First-principles data

Task: estimate the r2SCAN result for SrAgSeF (P4/nmm).
Answer: electron density-of-states effective mass 0.31 mₑ, effective DOS Nc (T = 300 K) 4.4e+18 cm⁻³, energy of the next conduction band above the lowest one 2.03 eV, hole mass 0.95 mₑ, effective hole mass for density of states calculations 3.5 mₑ and hole effective density of states (Nv) at room temperature 1.7e+20 cm⁻³

Task: estimate the r2SCAN result for Ni3Ru2Ir4 (C2/m).
Answer: average Bader volume of Ni 9.8 Å³, average Bader volume of Ru 13.1 Å³ and average Bader volume of Ir 15.1 Å³

Q: What does r2SCAN+rVV10 shifted to the HSE06 gap give for K3ScSb2S6 (C2/m)?
A: The refractive index along c* at a wavelength of 589 nm is 2.71, the na(589 nm) is 3.46 and the nb(589 nm) is 3.47.

Q: What does r2SCAN+rVV10 give for C₁₀H₈O₆Zn (C2/c, no. 15)?
A: The closest H–C contact distance is 1.08 angstrom, the closest C–O contact distance is 1.26 angstrom, the shortest C–C distance is 1.39 angstrom and the closest Zn–O contact distance is 1.95 angstrom.

Task: estimate the r2SCAN shifted to the HSE06 gap + SOC result for BiAlNi₂Hf₂ (I-42d, no. 122).
Answer: calculated offset of the absorption onset above the band gap 0.38 eV, threshold energy for direct absorption of 10 per micrometer 1.27 eV, 589 nm absorption coefficient due to k-conserving transitions 46 per μm and ideal PCE at 0.5 μm absorber thickness (direct transitions only) 10.1 %

Task: estimate the r2SCAN result for V5Zn (Cmmm).
Answer: wavelength of the dip in reflectivity 430 nm and reflectance at the local minimum of the reflection spectrum 49 %

Q: What does r2SCAN give for InRh₃Ca₂ (R-3m, no. 166)?
A: The imaginary part of the interband dielectric function at 0.5 eV is 76, the imaginary part of the interband dielectric function at 0.75 eV is 54, the imaginary part of the interband dielectric function at 1 eV is 44, the imaginary part of the interband dielectric function at 1.25 eV is 29, the imaginary part of the interband dielectric function at 1.5 eV is 25 and the imaginary part of the interband dielectric function at 2 eV is 20.

Task: estimate the r2SCAN result for MnZrC (P-62m, no. 189).
Answer: Re(ε) at 633 nm 12 and absorptive part ε2 of the complex permittivity for 633 nm light 27